DFT results

When MnFeAu4Ga2 intermetallic (space group P4/mmm) (in the unit cell of MnFePt4Ga2) is calculated with DFT-LDA, the net magnetic moment is 0.7 μB per atom.
When ScHf2Fe9 intermetallic (space group R-3m) (uniaxial strain ∥ [0001]: -4.5%) is calculated with DFT (PBEsol) (remark: doubtful), the net magnetic moment is 1.0 μB per atom.
We ran DFT (PBEsol) on FeCo2B (space group Pnma) (+2.4% biaxial strain in the (010) plane, other dimensions held) and found that its net magnetic moment is 1.2 μB per atom.
When Co4Pd3Ni3 intermetallic (space group P3m1) (uniaxial strain ∥ [11-20]: -1%) is calculated with HSE06 hybrid DFT, the net magnetic moment is 1.1 μB per atom.